First-principles data

Mn_6 on bare Si(100)-p(2×2) with tilted (buckled) dimers (most stable configuration found, no reaction with the surface) was studied in rev-vdW-DF2 (remark: the same calculation in r2SCAN+rVV10 missed its lab check; an atom lies within the surface; the flat form isn't level), where its per-atom atomization energy of the supported cluster, to free atoms and the bare surface equals 3.21 eV and its ΔE of fission into supported clusters of size 3 and 3 equals 1.40 eV.

Within r²SCAN+rVV10, the Mn_n cluster (n = 6) adsorbed on a 1T-phase PtSe$_2$ monolayer (most stable configuration found, no reaction with the surface) (remark: this method missed its lab check; rests on an intact structure that is metastable against reacting with the surface) is found to have a per-atom atomization energy of the supported cluster, to free atoms and the bare surface of 2.19 eV, a ΔE of fission into supported clusters of size 4 and 2 of 0.68 eV and a ΔE of fission into supported clusters of size 3 and 3 of 2.70 eV.

the Nb_n cluster (n = 2) adsorbed on a 1T-phase SnS$_2$ monolayer (lowest-energy isomer located, incl. any surface reaction) was studied in DFT-PBEsol (remark: the same calculation in r2SCAN+rVV10 missed its lab check; it reacts with the surface, and a lower structure may well be missing; the program warned about an electronic state), where its per-atom atomization energy of the supported cluster, to free atoms and the bare surface equals 7.54 eV.

Within HSE06+D3(BJ)//r²SCAN+rVV10, Re2 cluster adsorbed on monolayer WS$_2$ (most stable configuration found, no reaction with the surface) (remark: the same calculation in r2SCAN+rVV10 missed its lab check; rests on an intact structure that is metastable against reacting with the surface) is found to have a per-atom atomization energy of the supported cluster, to free atoms and the bare surface of 2.61 eV.

Mn_5/SiO$_2$(101) (α-cristobalite, 2.4 OSiMe3 nm⁻², 2.4 OH nm⁻²) (most stable configuration found, no reaction with the surface) was studied in r²SCAN+rVV10 (remark: this method missed its lab check; may include a change of the surface itself; an atom lies within the surface; rests on an intact structure that is metastable against reacting with the surface), where its per-atom atomization energy of the supported cluster, to free atoms and the bare surface equals 1.39 eV and its ΔE of fission into supported clusters of size 3 and 2 equals 2.75 eV.